- gas-phase ion-pair formation e⁻ + Hdmap → CH3CH(CH2)OH⁺ (rearranged) + NMe2⁻ + e⁻, parent molecule: 1-dimethylamino-2-propanol: B2GP-PLYP-D3(BJ)//ωB97X-D3(BJ) (remark: not checked against measurements) thermochemical threshold Eth(0 K) 8.64 eV
- appearance of I⁺ from gaseous InHI under electron impact (co-products: InH + 2 e⁻): PBE0-D3(BJ)//ωB97X-D3(BJ) (remark: not checked against measurements) thermochemical threshold Eth(0 K) 12.10 eV
- F⁻ formation from gaseous C2H5F by electron-induced ion-pair dissociation, leaving C2H5⁺, parent molecule: fluoroethane: PBE0-D3(BJ)//ωB97X-D3(BJ) (remark: not checked against measurements) thermochemical threshold Eth(0 K) 9.63 eV
- gas-phase ion-pair formation e⁻ + ZnCl2(NCMe) → ZnCl2⁻ + MeCN⁺ + e⁻, NCMe: acetonitrile: ωB97M-V//ωB97X-D3(BJ) (remark: not checked against measurements) thermochemical threshold Eth(0 K) 11.38 eV